DFT results

underdense amorphous InGaZnO4 of density 5.24 g/cm³, O vacancy holding one H (charge 0; as H on metal; the missing O was bonded to 1 In, 1 Ga and 1 Zn; nearest metals In at 1.5 Å, Ga at 1.8 Å, Zn at 2.2 Å, Zn at 3.4 Å and Zn at 3.5 Å) | HSE06 on r2SCAN geometries (remark: not checked against measurements; a learned potential made the glass; this form is never the stable one in HSE06) | standard deviation of the whole ESR pattern from In, Ga and H hyperfine splittings: 102.7 mT | standard deviation of the whole ESR pattern from In, Ga and H hyperfine splittings (without the nucleus that adds most): 59.3 mT | participation ratio of the spin (as a share of a cell of about 170 atoms): 0.045
amorphous multicomponent oxide with In, Ga and Zn cations in a mole ratio of 1:1:2, O vacancy (charge +1) | HSE06 on r2SCAN geometries (remark: not checked against measurements; a learned potential made the glass; such forms are almost never the stable ones; some sites may ionize in a larger cell; some sites aren't minima in HSE06) | standard deviation of the whole ESR pattern from In, Ga and H hyperfine splittings (mean over 37 sites): 181.0 mT | standard deviation of the whole ESR pattern from In, Ga and H hyperfine splittings (lowest of 37 sites): 16.2 mT | standard deviation of the whole ESR pattern from In, Ga and H hyperfine splittings (highest of 37 sites): 557.2 mT | scatter (1σ) of the standard deviation of the whole ESR pattern from In, Ga and H hyperfine splittings (over 37 sites): 162.3 mT